DFT results

At the WC level, Pt2CoNiCu4Al8 [Fmm2] (remark: doubtful: it includes the strain energy of another functional's geometry) shows an E_mix (ref. PtNiCu2Al4 and PtCoCu2Al4, both Pmm2) of 0.880 meV per atom.